DFT results

Hg1 S2 Zr1(11-20) surface (No. 166), 7.2 Å thin film
functional: HSE06
theoretical smallest direct gap: 1.293 eV

Al1 Au1 (No. 129)
functional: WC
density of states within about 0.2 eV of the Fermi level: 0.277 states/eV per atom
mean Fermi velocity: 8.215 10⁵ m/s

SnSiGe2 (Imm2), (110) surface, 11.8 Å film, hydrogen-capped
functional: HSE06
theoretical band gap: 1.54 eV

Au6 Ca3 Ge4 Si2 (No. 42)
functional: PET-OMat-S (machine-learned potential)
bulk modulus: 75 GPa

Au2 Sn1 Sr3(101) surface (No. 123), 7.2 Å thin film
functional: PBEsol
surface energy: 0.75 J/m2

Ba1 Cr1 F8 Sn2 (No. 2)
functional: r²SCAN+rVV10
theoretical widest gap near the Fermi level: 1.910 eV
theoretical gap between filled and empty levels: 1.910 eV

Cu1 In1 Pd2(100) surface (No. 139), 4.1 Å thin film
functional: vdW-DF3-opt1
remark: doubtful: it includes the strain energy of another functional's geometry
surface energy: 1.58 J/m2

Ir1 Mg2 Si2(100) surface (No. 127), 12.4 Å thin film
functional: MS1
density of states within about 0.2 eV of the Fermi level: 0.404 states/eV per atom

CaScPt2Al (I-4m2), neutral Al-on-Sc antisite, 25-atom cell
functional: HSE12
density of states within about 0.4 eV of the Fermi level: 0.373 states/eV per atom

HfTi3Ir2Al16 (I4mm)
functional: PET-OMat-S (machine-learned potential)
energy of formation: -0.48 eV/atom

Cs1 Ga1 Hg2 Te4(001) surface (No. 23), 4.7 Å thin film
functional: PBEsol+D3
electron affinity: 3.13 eV

Ni12 P7 Y2 (No. 174)
functional: GAM
density of states within about 0.4 eV of the Fermi level: 0.540 states/eV per atom

Co1 Pd1 Sb2(10-10) surface (No. 164), 6.8 Å thin film
functional: HISS
density of states within about 0.2 eV of the Fermi level: 0.401 states/eV per atom

CaLaAgTe3 (P21/m)
functional: r2SCAN
bulk modulus: 39 GPa

Ca2LaSbO6 (P21/c), (001) surface, 12.3 Å film
functional: HSE06
remark: doubtful: the cells may differ in a second way, such as a distortion that only some of them made, so their differences needn't come from the stated change
theoretical band gap: 3.93 eV

Al1 Ga2 Sc2 (No. 127), neutral Al-on-Sc antisite (Al_{Sc}), 30-site supercell
functional: r2SCAN
density of states within about 0.4 eV of the Fermi level: 0.439 states/eV per atom

As3 Bi1 Li4 Mg4 (No. 215)
functional: PBEsol
remark: doubtful
static permittivity: 13.9

Pd3AuSn2Sb6 (R-3), (0001) surface, 7.5 Å film
functional: HSE06
remark: doubtful: it includes the strain energy of another functional's geometry
surface energy: 0.90 J/m2

Cu1 Mg1 Pd2 (No. 123)
functional: r²SCAN+SOC
density of states within about 0.4 eV of the Fermi level: 0.249 states/eV per atom

Ga1 La1 Y3 Zn3 (No. 160)
functional: r²SCAN+SOC
density of states within about 0.4 eV of the Fermi level: 0.765 states/eV per atom

Ag1 Cu2 Mg3 (No. 123), neutral C interstitial defect (C_{i}), 24-site supercell
functional: HSE06
density of states within about 0.4 eV of the Fermi level: 0.250 states/eV per atom

Au1 Ca4 N2 Sn1(110) surface (No. 38), 5.7 Å thin film
functional: HSE06
theoretical band gap: 0.48 eV

ordered AuN2Te0.5Se0.5 (No. 1)
functional: OFR2
hole mass (harmonic mean over directions): 1.699 m_e

Au1 Ti4 Zn1 (No. 123)
functional: r²SCAN+SOC
remark: doubtful: it includes the strain energy of another functional's geometry
energy of formation: -0.30 eV/atom

Hg2CuTi-type Mn2CoGe, substitutional Zn impurity at the Mn site (Zn_{Mn}) (next to 4 Ge and 4 Mn), 1/16 substitution
functional: PBEsol
remark: doubtful
lattice constant a: 5.671 Å
mean distance from the doped site to its 8 nearest neighbours: 2.499 Å
change in volume per atom: 1.229 %

Ba1 Fe1 La1 O6 Sr1 (No. 216)
functional: r2SCAN
remark: not the ground state; doubtful: the cell and its end members may not have kept one structure
energy of mixing from Ba2LaFeO6 and Sr2LaFeO6 in the Fm-3m structure: 2.553 meV/atom

Br1 C1 Cl1 N2 Sr2 (No. 8), substitutional Ga impurity at the C site (Ga_{C}), 25% Ga doping
functional: HSE06
lattice constant a: 10.14 Å
lattice constant b: 4.297 Å
lattice constant c: 7.438 Å
mean distance from the doped site to its 2 nearest neighbours: 1.753 Å
change in volume per atom: 2.275 %

Au7 Bi1 (No. 225), substitutional Sb impurity at the Bi site (Sb_{Bi}), 1/4 substitution
functional: r2SCAN
density of states within about 0.4 eV of the Fermi level: 0.308 states/eV per atom

In3 Mg1 Y4 (No. 139)
functional: HSE06
remark: doubtful: it includes the strain energy of another functional's geometry
energy of formation: -0.52 eV/atom

palladium(IV) fluoride (PdF4) (No. 64), freestanding sheet, 1L
functional: MS1
work function: 9.45 eV

Ge1 Mg1 Rh4 Zn2 (No. 123), substitutional Au impurity at the Zn site (Au_{Zn}) (site 2 of 2), 1/8 substitution
functional: r²SCAN+rVV10
density of states within about 0.4 eV of the Fermi level: 0.361 states/eV per atom

CaCu2O3 (Pmmn), Zr substituting for Ca, 1 in 8
functional: r²SCAN+rVV10+SOC
remark: doubtful: it includes the strain energy of another functional's geometry
substitution energy: -2.07 eV